Computed values

r2SCAN+U gives At1 Mg1 Na1 Ni1 O6 [P312, no. 149] a computed direct gap Eg^dir of 1.31 eV and a bandgap calculated with spin–orbit coupling (SOC) of 1.30 eV.
HSE gives Cd4 Cs1 P3 [P4/mmm, no. 123] a computed direct gap Eg^dir of 1.20 eV and a bandgap calculated with spin–orbit coupling (SOC) of 1.19 eV.
HSE gives F4 H2 K2 Si1 [C2/m, no. 12] a computed direct gap Eg^dir of 8.19 eV and a bandgap calculated with spin–orbit coupling (SOC) of 8.19 eV.
HSE gives Te [P63mc] a computed direct gap Eg^dir of 0.37 eV, a bandgap calculated with spin–orbit coupling (SOC) of 0.19 eV and a computed smallest direct gap including spin–orbit coupling (SOC) of 0.21 eV. As measured, Te (P3121) has a band gap of 0.32 eV (298 K) and a band gap of 0.33 eV (298 K).